With PBEsol, we obtain for the [010] step on the (100) surface of platinum in Fm-3m, cubic (Pt atom coordinated by 6 atoms within 3.32 Å, non-reconstructed (701) vicinal with single-height steps separating terraces of width 13.7 Å) an outward displacement from the bulk site (normal to the vicinal surface) of -0.19 Å, a mean change in its bond lengths from the bulk of -3.5 % and a centre of its occupied d states (relative to the Fermi level) of -2.50 eV.